Computed values

1. hexagonal BN, H–C defect pair (H_i–C_N), at the measured lattice, charge -1, spin 1/2, about C3v symmetry, nucleus: B with 3 N at 1.48 Å and 1 H at 1.55 Å, 1.55 Å from the atom with the most spin: PBEsol on HSE06 geometries (remark: this charge is never the stable one) isotropic ¹¹B hyperfine coupling a 55.9 MHz, axial ¹¹B hyperfine coupling b (A∥ = a + 2b) 18.6 MHz, quadrupole coupling eQVzz/h of ¹¹B 1.35 MHz, net spin on the atom (in its Voronoi cell) 0.162 electrons